Computed values

Crystal & Symmetry & Case & Theory & Density of states within about 0.2 eV of the Fermi energy [states/eV per atom] \\
\hline
tin ditelluride & R$\bar{3}$m & freestanding sheet, layer count 2 & HSE06+D3(BJ) & 0.340 \\
Ni$_2$TiSi$_2$ (100) & P4/nmm & slab thickness = 7.1 Å & GGA-PBEsol & 0.713 \\